Simulation summary

InGaZnO4 in the amorphous state, O atom (bonded to 1 Ga and 2 Zn; 3.93 Å from the defect) at an O vacancy (charge +2; the missing O was bonded to 3 In and 1 Ga; nearest metals Ga at 2.1 Å, In at 2.3 Å, In at 2.4 Å, In at 2.5 Å and Zn at 3.1 Å) | LAK on r2SCAN geometries (remark: such values missed their lab check; a learned potential made the glass; includes a lasting rearrangement of the glass) | quadrupole coupling C_Q of ¹⁷O -2.39 MHz